Simulation summary

At the r²SCAN level, interstitial Ti in Si-rich a-SiN:H (13 at.% H) (charge +2, mean over cells' lowest sites) (remark: this method missed its lab check; the glass is a bond-switching model) shows a separation of the titanium atom from its closest neighbor of 1.83 angstrom.